Formula  Case  Theory  Remark  log10 of the probability of reaction per gas-surface collision at 250 °C
pristine TiN(100)  reaction Mo(CO)6 → Mo(CO)5* + CO* at a full inhibitor layer of 1-hexyne (bound by BuCCH → C6H9* + ½ H2; 5.6 per nm²), 1.78 nm² slab cell, gas phase at 10 Pa  transition-state theory on r2SCAN+rVV10  not checked against measurements; from a constrained structure, not a true saddle; the inhibitors move aside, over an unknown barrier; with estimated vibrations  -41.0